[Ta(C₇H₄O₃)(OH)₃(H₂O)] species in an aqueous medium, distorted octahedral, singlet, ligand bound by 1 carboxyl O and 1 phenolic O; ligand, in any protonation state: salicylate
functional: ωB97M-V/SMD//B3LYP-D4 with no outer waters
Wiberg bond order from tantalum to the ligand's phenolic O: 0.70
Wiberg bond index (WBI) for Ta–O(carboxyl): 0.59
lowest Ta–OH Wiberg bond index: 0.93
max. WBI(Ta–OH): 0.95
tantalum–water Wiberg bond order (WBO): 0.28